Calculated properties

formula; case; functional; remark; result
In dangling bond (backed by two P and one O) with added H near the interface of Al2O3 on In-terminated InP(001); 0.4 Å from interface 1 into the InP, whose upper (001) face is cation-terminated and abuts Al2O3; HSE06; "one site in one model; a lower structure may be missing; not checked against measurements"; "binding energy (positive if bound) relative to a free H atom (charge 0 before and after) 2.76 eV; binding energy (positive if bound) relative to a free H atom (Fermi level at the CBM of InP) 2.76 eV"
dissociation of gaseous HN3⁺ into NNN and H⁺; parent molecule: hydrazoic acid; ωB97M-V//ωB97X-D3(BJ); not checked against measurements; dissociation energy at 0 K 6.64 eV